DFT results

Task: estimate the HSE06 (partly with r²SCAN force constants) + T-matrix and Boltzmann transport result for arsenic at the oxygen position (As(O)) in alpha-Al2O3 (R-3c, no. 167) (net charge -1 per defect, number density 1 x 10^20/cm^3, scattering by free charge carriers excluded) (remark: the same calculation in r2SCAN missed its lab check on dopants that give free carriers).
Answer: mean phonon-defect scattering rate τ⁻¹ at 2 THz from the mass perturbation V_M alone 0.41 ns⁻¹, mean phonon-defect scattering rate τ⁻¹ at 3 THz from the mass perturbation V_M alone 2.8 ns⁻¹, mean phonon-defect scattering rate τ⁻¹ at 4 THz from the mass perturbation V_M alone 15 ns⁻¹, mean phonon-defect scattering rate τ⁻¹ at 6 THz from the mass perturbation V_M alone 130 ns⁻¹, mean phonon-defect scattering rate τ⁻¹ at 8 THz from the mass perturbation V_M alone 67 ns⁻¹ and mean phonon-defect scattering rate τ⁻¹ at 12 THz from the mass perturbation V_M alone 30 ns⁻¹

Q: What does rev-vdW-DF2 give for CCH2CHC adsorbed on Rh(211) (remark: this method missed its lab check)?
A: The energy of formation from CH4(g) and H2(g) is 3.46 eV.

Task: estimate the PBEsol (partly with r²SCAN force constants) + T-matrix and Boltzmann transport result for the sodium interstitial (Na(i)) in cubic BAs (+1 charge state, excluding phonon scattering by free carriers) (remark: the same calculation in r2SCAN missed its lab check on dopants that give free carriers).
Answer: concentration of defects at which the phonon thermal conductivity at room temperature falls by 10% 5.4e+17 cm^-3 and concentration of defects at which the phonon thermal conductivity at room temperature falls by 50% 6.2e+18 cm^-3

Q: What does ωB97M-V/SMD//B3LYP-D4 give for Ga-O cleavage by aqueous acetic acid in a Ga(OH)2(H2O)-OGa(OH)2(H2O) cluster representing Ga2O3 (microsolvated by 3 extra waters, 1 mol/L etchant, metal binds the entering ligand first) (remark: this method missed its lab check; the change with temperature is unreliable; the metal has fewer neighbors than in many solids, so may react far more easily than its film; the metal may hold too few waters; ωB97M-V's barriers on metals are below measured ones; forms with a further bridge, which can be much lower, were left out)?
A: The Δ‡G at 80 °C (greatest increase from the reactants or any preceding local minimum) is 45.4 kJ/mol and the lg(k/s⁻¹) per bond from Eyring theory at 80 °C and c(etchant) = 1 mol/L is 6.2.

Task: estimate the r²SCAN result for a Zn atom (bonded to 4 O; 3.44 Å from the defect) at an O vacancy holding one H (charge -1; as H on metal; the missing O was bonded to 1 Ga and 3 Zn; nearest metals Zn at 1.5 Å, Zn at 1.6 Å, Zn at 1.8 Å, Zn at 2.0 Å and Zn at 3.3 Å) in amorphous Ga-Zn oxide (Ga:Zn = 1:2) (remark: such values missed their lab check; a learned potential made the glass; metals trap two of the electrons, and in HSE06 such forms are almost never as stable as charge +1; the sign means little, as η is near 1).
Answer: ⁶⁷Zn quadrupole coupling constant (C_Q) 9.7 MHz and quadrupolar asymmetry parameter η_Q 0.97

Task: estimate the r²SCAN+rVV10 result for an N atom (in C4H12NO3Si; bonded to 2 C and Si; accepting an H bond from O) of the adsorbed product of the step O-SiMe2(NMe2)* + O3 → O-SiMe2(NMeCH2-OOOH)* (earlier: SiMe2(NMe2)2 binds at O-H and loses NMe2 as HNMe2) on α-cristobalite SiO2(101) with 4.9 single silanols per nm² (coverage 0.61 per nm²) (remark: the product may have lower forms).
Answer: minimum bond distance r_min(N–C) 1.46 Å, longest N–C bond length 1.48 Å, N-Si bond distance 1.78 Å, length of the hydrogen bond accepted from oxygen, measured between H and the acceptor 1.62 Å and height relative to the topmost heavy atom of the surface before adsorption 1.8 Å

Task: estimate the r²SCAN+rVV10 result for the reaction SiH3CH3(g) → SiH2CH3* + H* (dissociative adsorption) at facing atoms of two dimer rows (bare Si and bare Si) on clean Si(001)-2×1 (2.36 nm² cell) (remark: not checked against measurements).
Answer: adsorption energy of the reactant before it reacts (negative values mean binding) -0.61 eV

Task: estimate the r²SCAN result for the oxygen vacancy (V_O) with adjacent lanthanum-for-hafnium substitution (2 La for 2 Hf) near the interface of amorphous In2O3 with amorphous HfO2 (d_int = 2.0 Å (in a-HfO2, from interface #1)) (remark: one site in one model; a lower structure may be missing; not checked against measurements).
Answer: passivation reaction energy (negative if exothermic) exchanging atoms with double hcp La and hcp Hf (Fermi level at mid-gap of amorphous In2O3) 4.16 eV